Computed values

compound; case; theory; remark; reaction energy relative to the separated reactants [eV]
monolayer MoS2, with one top S in 16 missing; reaction TiCl4 → TiCl3* + Cl* (dissociative adsorption), periodic surface cell, 1.40 nm²; RPBE//r2SCAN+rVV10; "not checked against measurements; its electronic state is in doubt"; 1.86